Simulation summary

Crystal; Case; Method; Shortest Co-Co distance in the cluster [Å]; Minimum distance to surface O atoms [Å]; Total Bader charge of the cluster [e]; Σm_Hirshfeld over the cluster atoms (spin only) [μ_B]; Cluster–support adhesion energy, E_adh (gas-phase cluster fixed in the adsorbed geometry as reference, positive for binding) [eV]
Co_3/ZnO(10-10) (wurtzite, bare surface); most stable flat-lying geometry; r2SCAN+rVV10; 2.24; 1.88; 0.61; 5.3; 4.81